Relaxed structures from a DFT study of a Si dangling bond (backed by three Si) near the interface of Al2O3 on Si(001)

They can include metastable forms and reference structures, such as a clean host or a free molecule. Learned potentials proposed many of the starting structures, and made any amorphous part.

A reaction's end (Al54H6NO93Si104, net moment 1 μB), relaxed in r2SCAN:
258
Lattice="10.8885 0 0 0 10.8885 0 0.0498 0.3116 31.9149" pbc="T T T"
O 1.459 4.237 0.047
O 4.044 7.095 0.126
H 7.969 5.958 0.305
Si 0.248 5.293 0.527
Si 5.085 5.885 0.507
Si 5.988 10.453 0.505
Si 8.367 2.596 0.555
Si 7.742 8.823 0.572
Si 10.688 0.446 0.701
Si 2.571 3.186 0.712
Si 3.038 8.245 0.716
Si 7.147 6.686 1.349
Si 6.86 1.359 1.849
Si 1.378 6.965 1.819
Si 9.579 4.167 1.896
Si 9.48 9.711 1.908
Si 1.434 1.55 1.967
Si 4.097 4.349 2.004
Si 4.303 9.685 1.991
Si 2.839 0.16 3.247
Si 5.514 2.854 3.166
Si 8.214 5.599 3.183
Si 0.032 8.329 3.183
Si 0.023 2.858 3.332
Si 2.704 5.67 3.325
Si 8.208 0.167 3.361
Si 5.515 8.343 3.427
Si 4.158 1.546 4.607
Si 6.853 4.235 4.554
Si 9.558 6.975 4.573
Si 1.419 9.679 4.563
Si 9.57 1.521 4.697
Si 1.384 4.258 4.659
Si 4.114 6.967 4.679
Si 6.896 9.672 4.728
Si 0.071 0.136 5.974
Si 5.489 0.179 6.008
Si 2.773 2.885 5.978
Si 8.196 2.911 5.991
Si 0.018 5.625 5.983
Si 5.494 5.573 5.963
Si 2.751 8.348 5.993
Si 8.249 8.297 6.028
Si 1.415 1.508 7.341
Si 4.133 4.238 7.336
Si 6.848 6.934 7.347
Si 6.854 1.54 7.367
Si 9.56 4.259 7.355
Si 1.398 6.974 7.351
Si 4.116 9.693 7.354
Si 9.61 9.68 7.355
Si 2.756 0.149 8.719
Si 8.236 0.157 8.7
Si 0.035 2.87 8.694
Si 5.479 2.897 8.711
Si 2.776 5.6 8.691
Si 8.209 5.6 8.727
Si 0.057 8.334 8.723
Si 5.485 8.314 8.697
Si 4.123 1.519 10.045
Si 1.404 4.238 10.039
Si 6.869 9.676 10.047
Si 9.574 1.513 10.096
Si 6.85 4.237 10.081
Si 4.136 6.947 10.075
Si 9.568 6.99 10.063
Si 1.398 9.682 10.104
Si 5.522 0.183 11.373
Si 2.744 2.854 11.394
Si 0.044 5.618 11.379
Si 2.762 8.297 11.431
Si 8.211 8.327 11.448
Si 0.029 0.144 11.484
Si 8.178 2.861 11.451
Si 5.534 5.617 11.452
Si 4.161 4.18 12.702
Si 9.54 4.294 12.719
Si 4.183 9.691 12.681
Si 1.404 1.523 12.817
Si 6.831 1.485 12.847
Si 1.38 6.936 12.792
Si 6.903 6.97 12.864
Si 9.52 9.685 12.862
Si 2.82 5.52 14.017
Si 10.841 2.943 14.068
Si 5.525 8.424 14.11
Si 2.852 10.991 14.068
Si 5.447 2.862 14.174
Si 8.269 5.572 14.238
Si 10.874 8.276 14.177
Si 8.149 0.147 14.288
Si 4.145 6.974 15.267
Si 1.442 4.191 15.375
Si 1.432 9.675 15.378
Si 9.495 1.66 15.532
Si 6.822 4.194 15.545
Si 4.097 1.471 15.566
Si 9.594 6.941 15.696
Si 6.762 9.68 15.727
Si 0.456 0.606 16.424
Si 2.158 2.282 16.579
Si 2.667 8.138 16.624
Si 5.678 5.901 16.652
Si 0.515 5.804 16.767
Si 7.965 8.094 17.037
Si 5.586 0.427 17.101
Si 7.948 2.726 17.051
O 1.569 7.016 17.174
O 6.844 6.897 17.301
O 6.958 1.381 17.517
H 4.878 5.36 17.768
O 3.596 8.722 17.797
H 0.142 0.316 17.852
O 2.203 2.35 18.242
O 0.426 5.032 18.21
O 8.51 8.747 18.405
O 8.283 3.347 18.48
O 5.187 0.368 18.738
Al 1.069 3.622 19.249
Al 1.612 0.847 19.286
O 1.504 10.022 19.273
Al 7.019 0.882 19.413
Al 3.74 8.263 19.454
O 8.78 0.607 19.602
O 2.513 4.669 19.579
O 5.442 7.617 19.587
O 0.341 2.049 19.675
O 5.436 4.69 19.822
Al 1.171 6.044 19.75
O 7.929 5.615 19.858
Al 8.645 9.634 19.938
Al 6.266 6.157 20.02
O 2.257 7.47 20.001
Al 7.625 3.778 20.149
O 10.698 7.201 20.091
O 6.582 2.29 20.32
Al 0.863 8.777 20.349
O 6.906 10.162 20.326
Al 4.434 11.083 20.423
O 2.89 1.039 20.512
Al 9.831 1.601 20.624
Al 3.915 4.421 20.564
O 0.298 4.672 20.583
Al 9.128 6.632 20.703
O 4.287 9.387 20.71
O 10.176 9.623 20.797
Al 6.032 8.696 20.977
O 8.084 8.106 21.089
O 9.074 3.134 21.161
O 4.139 3.03 21.623
O 6.108 6.622 21.774
O 5.226 0.725 21.927
O 10.623 0.926 22.033
O 3.411 5.492 21.99
Al 2.821 1.898 22.061
Al 5.854 2.494 22.065
O 6.933 4.053 22.053
Al 10.439 4.429 22.143
O 1.384 9.211 22.104
O 9.09 5.687 22.231
O 1.529 3.101 22.373
Al 10.646 10.03 22.509
Al 4.655 6.462 22.742
O 6.226 9.128 22.743
O 7.372 1.662 22.905
Al 8.212 8.437 22.895
Al 6.674 10.923 22.903
Al 8.33 3.112 22.973
Al 2.177 4.636 22.962
O 0.723 5.594 23.059
Al 7.228 5.57 23.097
O 10.003 8.297 23.171
O 8.363 10.215 23.235
O 2.192 0.88 23.335
O 3.985 7.96 23.253
O 10.074 3.16 23.445
Al 2.431 8.765 23.402
Al 0.433 1.798 23.506
Al 10.906 6.983 23.946
O 5.303 2.721 23.963
O 5.49 5.563 23.975
O 7.661 7.137 23.959
O 10.754 10.821 24.237
O 7.955 4.341 24.308
Al 4.99 9.167 24.272
O 3.001 4.114 24.407
O 5.741 10.818 24.498
O 1.469 7.836 24.565
Al 4.757 4.196 24.695
O 3.206 9.741 24.735
Al 9.139 10.484 24.823
Al 2.162 0.444 25.09
Al 5.091 1.415 25.088
O 1.05 2.049 25.291
O 10.245 6.162 25.359
Al 8.867 5.058 25.598
O 5.714 8.276 25.635
O 3.463 1.575 25.704
Al 7.406 7.669 25.652
O 8.566 9.039 25.671
Al 2.317 3.164 25.842
O 8.55 0.592 26.186
Al 2.027 8.448 26.177
O 1.446 10.228 26.433
O 4.483 4.332 26.471
O 1.838 4.912 26.505
O 7.715 6.083 26.453
O 5.89 2.008 26.563
O 3.484 7.43 26.742
O 9.874 4.215 26.808
Al 0.28 5.743 26.907
Al 3.37 5.696 27.027
Al 7.367 1.373 27.192
O 0.833 7.522 27.174
Al 8.233 9.757 27.326
Al 5.194 8.104 27.407
O 7.264 8.288 27.635
O 2.721 2.886 27.731
Al 4.723 2.851 27.661
Al 0.412 10.867 27.733
O 9.942 9.723 27.927
Al 9.685 2.984 28.005
O 7.975 2.649 28.189
Al 7.623 6.601 28.183
O 7.07 10.883 28.231
O 10.62 1.519 28.342
O 5.673 6.554 28.276
Al 10.653 8.133 28.444
O 4.691 9.427 28.361
O 9.468 6.865 28.486
O 0.531 5.211 28.666
O 4.428 1.345 28.767
O 3.308 5.276 28.806
Al 2.699 1.529 28.945
O 5.611 3.771 28.921
Al 1.914 4.179 28.882
O 1.791 10.927 28.937
Al 5.457 10.748 29.119
O 7.973 5.234 29.307
Al 4.986 5.385 29.377
Al 7.282 3.648 29.532
Al 9.832 5.408 29.612
O 9.922 3.518 29.693
O 1.657 2.681 29.905
O 0.486 8.602 29.898
Al 10.856 2.075 30.195
H 8.18 9.758 30.257
Al 1.379 9.936 30.381
H 9.196 8.53 30.701
N 8.263 8.919 30.819
O 5.72 10.928 30.838
O 0.392 0.429 31.049
O 5.395 5.456 31.019
O 10.352 6.032 31.143
O 7.542 3.167 31.154
O 2.613 9.584 31.482
H 3.44 2.871 31.552
O 9.785 1.992 31.893

A reaction's end (Al54H6NO93Si104, net moment 1 μB), relaxed in r2SCAN:
258
Lattice="10.8885 0 0 0 10.8885 0 0.0498 0.3116 31.9149" pbc="T T T"
O 1.427 4.274 0.047
O 4.037 7.099 0.132
H 0.17 8.193 0.399
Si 8.369 2.581 0.545
Si 0.189 5.309 0.493
Si 5.104 5.925 0.541
Si 6.016 10.435 0.499
Si 3.067 8.321 0.627
Si 10.677 0.421 0.695
Si 2.536 3.216 0.705
Si 7.741 8.759 0.651
Si 1.026 7.361 1.347
Si 6.853 1.36 1.843
Si 9.555 4.175 1.879
Si 6.802 6.979 1.851
Si 1.415 1.557 1.953
Si 4.087 4.357 1.991
Si 4.298 9.703 1.991
Si 9.445 9.739 1.967
Si 2.83 0.172 3.235
Si 5.504 2.85 3.159
Si 8.196 5.596 3.175
Si 0.009 8.36 3.225
Si 10.88 2.86 3.323
Si 8.161 0.185 3.387
Si 2.762 5.617 3.407
Si 5.529 8.288 3.366
Si 4.144 1.548 4.606
Si 6.846 4.227 4.556
Si 9.554 6.957 4.578
Si 1.423 9.69 4.575
Si 9.551 1.525 4.706
Si 1.355 4.248 4.664
Si 4.112 6.992 4.702
Si 6.855 9.658 4.723
Si 0.061 0.138 5.977
Si 5.469 0.167 6.01
Si 2.76 2.878 5.982
Si 8.182 2.909 6.003
Si 5.493 5.572 5.969
Si 10.894 5.619 5.997
Si 8.234 8.294 6.018
Si 2.743 8.355 6.009
Si 4.121 4.238 7.333
Si 9.596 9.677 7.349
Si 1.4 1.505 7.351
Si 6.837 1.529 7.366
Si 9.546 4.256 7.367
Si 6.845 6.935 7.355
Si 1.388 6.975 7.355
Si 4.102 9.696 7.373
Si 2.74 0.148 8.732
Si 8.224 0.151 8.7
Si 0.022 2.867 8.703
Si 5.465 2.892 8.709
Si 2.767 5.599 8.693
Si 8.199 5.6 8.737
Si 0.042 8.332 8.723
Si 5.477 8.313 8.704
Si 1.393 4.236 10.043
Si 4.11 1.518 10.051
Si 9.56 1.507 10.1
Si 6.837 4.232 10.082
Si 4.126 6.943 10.08
Si 9.559 6.99 10.07
Si 1.381 9.678 10.11
Si 6.86 9.672 10.053
Si 5.511 0.18 11.377
Si 2.733 2.852 11.4
Si 0.034 5.616 11.384
Si 2.749 8.293 11.434
Si 10.903 0.139 11.49
Si 8.165 2.856 11.453
Si 5.523 5.612 11.455
Si 8.201 8.324 11.455
Si 4.15 4.176 12.707
Si 9.528 4.29 12.721
Si 4.172 9.686 12.683
Si 1.392 1.519 12.82
Si 1.37 6.932 12.797
Si 6.82 1.481 12.851
Si 6.892 6.964 12.867
Si 9.509 9.681 12.869
Si 2.809 5.515 14.021
Si 10.83 2.938 14.07
Si 5.514 8.418 14.113
Si 2.84 10.987 14.07
Si 5.435 2.857 14.179
Si 8.258 5.566 14.242
Si 10.864 8.271 14.182
Si 8.137 0.143 14.292
Si 4.135 6.969 15.27
Si 1.431 4.185 15.377
Si 1.422 9.671 15.382
Si 9.484 1.655 15.534
Si 4.087 1.464 15.569
Si 6.811 4.188 15.55
Si 9.584 6.933 15.699
Si 6.752 9.673 15.73
Si 0.445 0.601 16.426
Si 2.148 2.276 16.582
Si 2.658 8.133 16.628
Si 5.667 5.896 16.656
Si 0.506 5.797 16.769
Si 7.957 8.087 17.038
Si 5.575 0.419 17.103
Si 7.938 2.719 17.054
O 1.559 7.011 17.174
O 6.835 6.891 17.303
O 6.948 1.373 17.519
H 4.867 5.357 17.772
O 3.589 8.713 17.802
H 0.13 0.31 17.853
O 2.193 2.342 18.245
O 0.422 5.024 18.212
O 8.504 8.739 18.405
O 8.274 3.337 18.484
O 5.177 0.359 18.741
Al 1.604 0.836 19.288
Al 1.06 3.611 19.252
O 1.494 10.011 19.272
Al 7.01 0.871 19.415
Al 3.732 8.252 19.458
O 8.771 0.596 19.604
O 2.503 4.657 19.587
O 5.433 7.605 19.593
O 0.333 2.037 19.679
O 5.425 4.679 19.825
Al 1.162 6.032 19.755
O 7.92 5.603 19.861
Al 8.637 9.623 19.939
Al 6.258 6.145 20.026
O 2.248 7.458 20.003
O 10.69 7.19 20.094
Al 7.617 3.766 20.153
O 6.572 2.278 20.323
Al 0.854 8.766 20.349
O 6.897 10.15 20.325
Al 4.427 11.073 20.426
O 2.882 1.028 20.515
Al 9.822 1.589 20.628
Al 3.907 4.408 20.57
O 0.284 4.66 20.581
Al 9.12 6.62 20.706
O 4.279 9.377 20.712
O 10.168 9.614 20.799
Al 6.024 8.688 20.979
O 8.077 8.095 21.09
O 9.064 3.12 21.165
O 4.131 3.017 21.628
O 6.103 6.607 21.779
O 5.218 0.713 21.932
O 10.613 0.915 22.039
O 3.406 5.478 21.997
Al 2.813 1.886 22.064
Al 5.845 2.482 22.071
O 6.924 4.041 22.055
Al 10.434 4.417 22.146
O 1.378 9.2 22.102
O 9.084 5.675 22.234
O 1.523 3.091 22.378
Al 10.641 10.018 22.51
Al 4.65 6.448 22.747
O 6.22 9.118 22.745
O 7.364 1.651 22.91
Al 8.206 8.427 22.895
Al 6.666 10.912 22.91
Al 8.323 3.1 22.975
Al 2.175 4.623 22.972
O 0.72 5.581 23.054
Al 7.221 5.558 23.1
O 9.997 8.284 23.172
O 8.356 10.204 23.241
O 2.179 0.868 23.337
O 3.982 7.948 23.251
O 10.067 3.15 23.447
Al 2.426 8.749 23.398
Al 0.426 1.79 23.509
Al 10.899 6.967 23.941
O 5.291 2.709 23.971
O 5.484 5.551 23.982
O 7.654 7.127 23.959
O 10.753 10.804 24.239
O 7.945 4.326 24.31
Al 4.981 9.156 24.274
O 2.996 4.103 24.421
O 5.732 10.807 24.503
O 1.466 7.815 24.557
Al 4.755 4.186 24.709
O 3.196 9.727 24.73
Al 9.137 10.469 24.827
Al 2.142 0.422 25.09
Al 5.071 1.401 25.094
O 1.037 2.037 25.296
O 10.245 6.129 25.348
Al 8.86 5.041 25.597
O 5.705 8.263 25.635
O 3.442 1.551 25.705
Al 7.397 7.657 25.65
O 8.559 9.026 25.678
Al 2.316 3.139 25.85
O 8.55 0.586 26.181
Al 2.016 8.421 26.174
O 7.71 6.072 26.448
O 1.429 10.196 26.43
O 4.494 4.323 26.487
O 1.851 4.888 26.536
O 5.87 1.994 26.569
O 9.868 4.195 26.808
O 3.475 7.414 26.751
Al 0.284 5.716 26.896
Al 3.388 5.682 27.059
O 0.812 7.489 27.145
Al 7.35 1.347 27.179
Al 8.226 9.736 27.336
Al 5.185 8.093 27.41
O 7.248 8.271 27.64
Al 4.726 2.848 27.685
O 2.735 2.874 27.741
Al 0.406 10.836 27.737
O 9.93 9.696 27.948
Al 9.668 2.944 27.984
O 7.955 2.627 28.174
Al 7.608 6.585 28.178
O 7.063 10.862 28.22
O 10.6 1.485 28.336
O 5.655 6.536 28.275
Al 10.658 8.102 28.435
O 4.685 9.419 28.359
O 9.449 6.858 28.493
O 0.521 5.202 28.669
O 4.434 1.336 28.786
O 3.314 5.263 28.844
Al 1.908 4.171 28.877
O 1.785 10.938 28.92
Al 2.705 1.523 28.955
O 5.596 3.765 28.962
Al 5.458 10.73 29.125
O 7.958 5.202 29.272
Al 4.998 5.391 29.424
Al 7.279 3.62 29.524
Al 9.803 5.367 29.571
O 9.905 3.484 29.669
O 0.604 8.562 29.823
O 1.64 2.671 29.902
Al 10.846 2.044 30.179
H 8.463 9.372 30.344
Al 1.423 9.922 30.359
O 5.761 10.913 30.835
H 9.034 7.947 30.935
O 0.385 0.386 31.047
N 8.246 8.591 30.952
O 5.502 5.537 31.05
O 10.219 5.977 31.131
O 7.538 3.156 31.151
O 2.786 9.661 31.336
H 3.411 2.923 31.538
O 9.782 1.973 31.879

A reaction's end (Al54H6NO93Si104, net moment 1 μB), relaxed in r2SCAN:
258
Lattice="10.8885 0 0 0 10.8885 0 0.0498 0.3116 31.9149" pbc="T T T"
O 4.04 7.086 0.084
Si 8.359 2.585 0.546
Si 0.193 5.31 0.529
Si 5.105 5.918 0.531
Si 6.014 10.437 0.495
Si 10.692 0.482 0.707
Si 2.524 3.227 0.675
Si 3.032 8.241 0.68
Si 7.742 8.8 0.832
Si 6.865 1.349 1.833
Si 1.37 6.968 1.797
Si 9.545 4.163 1.879
Si 6.784 6.955 1.889
Si 9.543 9.745 1.945
Si 1.425 1.584 1.96
Si 4.085 4.348 1.972
Si 4.289 9.685 1.965
Si 5.489 2.837 3.138
Si 2.838 0.173 3.214
Si 8.204 5.584 3.185
Si 0.045 8.308 3.193
Si 10.885 2.869 3.324
Si 2.693 5.668 3.305
Si 8.189 0.156 3.36
Si 5.509 8.291 3.376
Si 6.838 4.209 4.545
Si 4.143 1.543 4.606
Si 9.552 6.961 4.581
Si 1.423 9.687 4.551
Si 9.558 1.516 4.695
Si 1.37 4.259 4.653
Si 4.085 6.964 4.68
Si 6.863 9.656 4.716
Si 5.477 5.563 5.946
Si 0.061 0.133 5.965
Si 5.469 0.169 6.001
Si 2.759 2.878 5.97
Si 8.181 2.893 5.989
Si 0.01 5.622 5.989
Si 2.739 8.346 5.989
Si 8.232 8.286 6.017
Si 1.402 1.504 7.333
Si 4.122 4.229 7.325
Si 9.549 4.247 7.347
Si 6.836 6.922 7.335
Si 1.388 6.974 7.347
Si 9.597 9.672 7.34
Si 6.84 1.522 7.36
Si 4.101 9.69 7.351
Si 2.744 0.145 8.713
Si 8.228 0.147 8.692
Si 0.02 2.858 8.689
Si 5.466 2.885 8.7
Si 2.768 5.595 8.681
Si 8.197 5.592 8.716
Si 0.042 8.328 8.715
Si 5.472 8.303 8.686
Si 4.111 1.512 10.042
Si 1.393 4.23 10.031
Si 6.858 9.665 10.039
Si 9.562 1.503 10.095
Si 6.839 4.227 10.073
Si 4.126 6.938 10.071
Si 9.556 6.982 10.057
Si 1.384 9.678 10.1
Si 5.512 0.174 11.364
Si 2.734 2.848 11.387
Si 8.168 2.853 11.443
Si 0.034 5.611 11.371
Si 5.525 5.609 11.443
Si 2.75 8.291 11.422
Si 8.199 8.318 11.441
Si 0.018 0.137 11.48
Si 4.152 4.173 12.695
Si 9.531 4.287 12.711
Si 4.173 9.682 12.673
Si 1.395 1.516 12.811
Si 6.823 1.476 12.838
Si 1.37 6.929 12.784
Si 6.894 6.96 12.857
Si 9.51 9.675 12.856
Si 2.812 5.515 14.009
Si 10.834 2.937 14.062
Si 5.516 8.415 14.104
Si 2.844 10.983 14.063
Si 5.439 2.854 14.167
Si 8.262 5.565 14.233
Si 10.864 8.268 14.172
Si 8.141 0.14 14.283
Si 4.137 6.967 15.264
Si 1.435 4.188 15.369
Si 1.424 9.666 15.374
Si 9.491 1.652 15.528
Si 6.814 4.188 15.54
Si 4.093 1.462 15.56
Si 9.586 6.933 15.695
Si 6.756 9.67 15.721
Si 0.456 0.602 16.419
Si 2.156 2.279 16.569
Si 5.672 5.896 16.648
Si 2.659 8.131 16.621
Si 0.51 5.798 16.764
Si 7.944 2.721 17.042
Si 7.958 8.087 17.035
Si 5.582 0.417 17.092
O 1.565 7.008 17.188
O 6.836 6.89 17.315
O 6.955 1.374 17.516
H 4.871 5.358 17.765
O 3.586 8.721 17.796
H 0.152 0.322 17.854
O 2.2 2.349 18.237
O 0.424 5.026 18.213
O 8.501 8.744 18.407
O 8.273 3.336 18.479
O 5.19 0.36 18.739
Al 1.081 3.618 19.239
Al 1.612 0.845 19.273
O 1.508 10.019 19.286
Al 7.018 0.882 19.402
Al 3.73 8.27 19.452
O 8.781 0.605 19.602
O 2.525 4.67 19.57
O 5.433 7.622 19.591
O 0.347 2.05 19.682
Al 1.176 6.042 19.734
O 5.45 4.682 19.825
O 7.929 5.613 19.849
Al 8.647 9.637 19.932
Al 6.268 6.162 19.999
O 2.257 7.468 20.011
Al 7.613 3.776 20.135
O 10.7 7.198 20.084
O 6.579 2.282 20.324
O 6.908 10.169 20.341
Al 0.863 8.771 20.351
Al 4.436 11.086 20.416
O 2.892 1.042 20.506
Al 9.831 1.604 20.62
Al 3.922 4.419 20.558
O 0.321 4.669 20.588
Al 9.127 6.632 20.683
O 4.283 9.391 20.713
O 10.175 9.62 20.806
Al 6.024 8.703 20.973
O 8.086 8.104 21.078
O 9.071 3.137 21.158
O 4.14 3.032 21.624
O 6.112 6.613 21.765
O 5.214 0.727 21.935
O 10.617 0.931 22.039
O 3.416 5.489 21.991
Al 2.83 1.889 22.058
Al 5.852 2.493 22.064
O 6.932 4.048 22.054
Al 10.436 4.437 22.134
O 1.387 9.205 22.112
O 9.091 5.692 22.217
O 1.541 3.092 22.393
Al 10.656 10.036 22.51
Al 4.661 6.46 22.736
O 6.22 9.127 22.744
O 7.369 1.661 22.911
Al 8.226 8.442 22.867
Al 6.669 10.923 22.897
Al 8.332 3.11 22.963
Al 2.181 4.636 22.963
O 0.724 5.594 23.064
Al 7.232 5.568 23.073
O 10.008 8.303 23.183
O 8.356 10.211 23.239
O 2.191 0.867 23.332
O 3.994 7.955 23.268
O 10.077 3.17 23.44
Al 2.44 8.763 23.405
Al 0.439 1.814 23.497
Al 10.922 6.991 23.943
O 7.668 7.14 23.925
O 5.299 2.73 23.969
O 5.499 5.572 23.978
O 10.753 10.815 24.243
O 7.969 4.352 24.301
Al 4.997 9.168 24.278
O 3 4.137 24.425
O 5.739 10.821 24.501
O 1.479 7.837 24.575
Al 4.762 4.208 24.701
O 3.211 9.731 24.752
Al 9.134 10.479 24.822
Al 2.155 0.447 25.085
Al 5.083 1.42 25.087
O 1.049 2.06 25.29
O 10.27 6.181 25.371
Al 8.898 5.066 25.577
Al 7.408 7.661 25.592
O 3.454 1.573 25.698
O 5.738 8.286 25.657
O 8.531 9.04 25.688
Al 2.325 3.165 25.846
O 8.552 0.604 26.172
Al 2.046 8.465 26.176
O 7.731 6.106 26.418
O 1.444 10.237 26.426
O 4.502 4.339 26.482
O 5.873 2.012 26.569
O 1.859 4.917 26.556
O 3.495 7.433 26.749
O 9.89 4.241 26.814
Al 0.303 5.766 26.924
Al 3.408 5.7 27.059
Al 7.362 1.381 27.168
O 0.854 7.55 27.204
Al 8.216 9.762 27.335
Al 5.191 8.102 27.415
O 2.744 2.887 27.733
Al 4.725 2.861 27.682
Al 0.401 10.881 27.712
O 7.279 8.301 27.765
O 9.934 9.732 27.905
Al 9.682 2.983 27.981
Al 7.625 6.576 28.136
O 7.969 2.666 28.157
O 5.667 6.53 28.243
O 7.056 10.897 28.206
O 10.607 1.522 28.33
Al 10.642 8.153 28.445
O 4.684 9.427 28.358
O 9.468 6.873 28.49
O 0.548 5.249 28.696
O 4.424 1.346 28.791
O 3.333 5.278 28.845
Al 2.689 1.525 28.945
Al 1.924 4.191 28.876
O 1.775 10.92 28.922
O 5.609 3.775 28.953
Al 5.454 10.752 29.106
O 7.97 5.241 29.286
Al 5.016 5.401 29.417
Al 7.293 3.646 29.523
Al 9.835 5.398 29.596
O 9.914 3.532 29.662
O 1.637 2.685 29.878
O 0.33 8.676 29.958
Al 10.84 2.087 30.194
H 7.787 8.508 30.334
Al 1.352 9.955 30.382
H 9.335 8.95 30.749
O 5.789 10.836 30.813
O 0.4 0.453 31.047
O 5.567 5.583 31.024
O 7.541 3.168 31.138
N 8.483 8.471 31.08
O 10.218 6.057 31.168
H 8.812 7.498 31.187
O 2.63 9.535 31.397
H 3.389 2.933 31.499
O 9.78 2.005 31.845
O 1.447 4.577 31.905
